Calculated properties

crystal & symmetry & case & functional & conduction-band effective mass [m₀] & expt. \\
\hline
rhombohedral InBN$_2$ & R3m, No. 160 & - & LDA & 0.21 & - \\
cubic Cu$_2$O & Pn$\bar{3}$m, No. 224 & [001], [110] shear strain component = +1.5% & PBE+D3(BJ) & 0.95 & unstrained Cu2O (Pn-3m): electron mass 1 m_e \\